Computed values

We ran DD-PBE0 on HSE06 geometries on a N-on-B antisite (NB) in h-boron nitride (space group P6_3/mmc) (lattice parameters fixed at measured values, defect charge -1, total spin 1/2, approximate point group Cs) (remark: a lower, rearranged state exists) and found that its total spin population on the B atoms is 0.15 electrons and its total spin population on the N atoms is 0.85 electrons.